crystal  symmetry  case  method  calculated band gap [eV]  measured
SrCaMg4Al2Sn2  Amm2  -  HSE12  0.00  -
rutile SnO2  -  +1.5% shear deformation between [001] and [110]  HSEsol  2.67  SnO2 (P42/mnm): band gap 3.5 eV (n-type electrode)
Mg2AuCu  P4/mmm  on the lattice of Mg2AuAg  r2SCAN+rVV10  0.00  -
ordered Ga0.5Al0.5N  R3m, #160  (10-10) in-plane biaxial strain of +2%, no out-of-plane cell relaxation  HSE  3.51  -